Simulation summary

formula, case, theory, remark, result
"bare diamond(100), with symmetric dimers (2×1)", "Si atom (in C2H6ClSi; bonded to 2 C and Cl, and to C of the surface) of reacted SiMe3Cl (split into C2H6ClSi (on C) and CH3 (on C)), adsorption density 0.99 nm⁻²", r²SCAN ΔSCF on r²SCAN+rVV10 geometries, "its lab check passed, but had no case like this; other products may be lower", "Si 2p3/2 core-level binding energy (CLBE, from the surface's pre-adsorption vacuum level, aligned to one measured peak) 106.68 eV"
an O vacancy near the interface of amorphous HfO2 on monolayer MoS2, "6.1 Å into the amorphous HfO2 from interface 1, total charge +2, reaction: H in the O vacancy + H on a nearby anion → the vacancy + H2", HSE06+D3(BJ), one path at one site in one model; the products have a lower arrangement; not checked against measurements, energy of the transition state relative to the final state 0.08 eV
GaN, "pair made of a Li-on-Ga substitution and the F interstitial, overall spin moment 1 μB when the defect charge is 0, 0 μB when it is -1", HISS, "the same atoms are lower as another defect; from an extrapolated curve; such barriers missed their lab check, and real ones can be far lower", classical barrier for hole capture at charge state -1 (configuration-coordinate diagram) 0.13 eV
a bilayer of H-WSTe (S-W-Te from the bottom) in AbA BcB stacking, "sites lettered from the bottom, anions in capitals", optB86b-vdW, "not checked against measurements; rough, as the gap is nearly or fully closed; sensitive to the choice of valence shells", interlayer spacing d (between the facing atomic planes) 3.200 Å